Computed values

O vacancy near the interface of amorphous HfO2 on monolayer MoS2, 1.1 Å deep in a-HfO2, measured from interface 1 by HSE06+D3(BJ) (remark: one site in one model; shallow levels aren't counted; the defect moves or rebonds away from this site; a lower structure may be missing) → charge state stable throughout the bandgap of single-layer MoS2 2 e